{"formula": "NaLaGe₂O₆", "sg": "I4̄2m", "case": "lattice parameters set to NaLaSn₂O₆ values", "xc": "r2SCAN meta-GGA", "calculated bandgap energy [eV]": 0.4}
{"formula": "CdZn₃SSe₃", "sg": "R3m", "case": "-1% uniaxial deformation along [11̄00]", "xc": "revTPSS", "calculated min. direct gap [eV]": 1.300}